{"compound": "the aqueous cleavage of the Si-N bond of Si(NHSiH3)2F-NHSiH3 (a cluster model of silicon nitride) by acetic acid", "system": "3 further explicit waters, etchant at 1 mol/L, associative path", "method": "ωB97M-V/SMD//B3LYP-D4", "remark": "this method missed its lab check; the change with temperature is unreliable; ωB97M-V's Si-N barriers are far below those from measured etch rates", "overall free-energy barrier ΔG‡ (80 °C, largest climb from the reactants or any earlier minimum) [kJ/mol]": 65.0, "log10(k_Eyring/s⁻¹) per bond at 80 °C with 1 mol/L etchant": 3.3}
{"compound": "Ge–H oxidation reaction of GeH2(GeH3)-H (a model cluster for germanium) with the ClO⁻ ion in aqueous solution", "system": "3 further explicit waters, etchant at 1 mol/L, one-step oxidation", "method": "ωB97M-V/SMD//B3LYP-D4", "remark": "this method missed its lab check; the change with temperature is unreliable; B3LYP-D4 and ωB97M-V disagree, so the saddle may be misplaced; only the oxidant's O transfer was searched, and its Cl transfer may be much faster; ωB97M-V's barriers for Ge and SiGe are far above those from measured etch rates", "overall free-energy barrier ΔG‡ (80 °C, largest climb from the reactants or any earlier minimum) [kJ/mol]": 144.0, "log10(k_Eyring/s⁻¹) per bond at 80 °C with 1 mol/L etchant": -8.4}
{"compound": "F⁻-mediated scission, with NH4⁺ present, of the Ge-Ge σ bond in Ge(OH)3-GeH3 in water (cluster model of germanium)", "system": "3 further explicit waters, etchant at 1 mol/L, its parts already together, associative path", "method": "ωB97M-V/SMD//B3LYP-D4", "remark": "this method missed its lab check; the change with temperature is unreliable; ωB97M-V's barriers for Ge and SiGe are far above those from measured etch rates", "overall free-energy barrier ΔG‡ (80 °C, largest climb from the reactants or any earlier minimum) [kJ/mol]": 145.2, "per-bond log10 TST rate (rate in s⁻¹) for 1 M preassociated etchant at T = 80 °C": -8.6}
{"compound": "etch reaction of GeH(GeH3)(OH)-GeH3 with NH4⁺/HF2⁻ (germanium cluster model, Ge-Ge bond breaking, aqueous)", "system": "3 further explicit waters, etchant at 1 mol/L, its parts already together, direct path with no adduct", "method": "ωB97M-V/SMD//B3LYP-D4", "remark": "this method missed its lab check; the change with temperature is unreliable; a lower path may exist; ωB97M-V's barriers for Ge and SiGe are far above those from measured etch rates", "overall free-energy barrier ΔG‡ (80 °C, largest climb from the reactants or any earlier minimum) [kJ/mol]": 146.5, "per-bond log10 TST rate (rate in s⁻¹) for 1 M preassociated etchant at T = 80 °C": -8.8}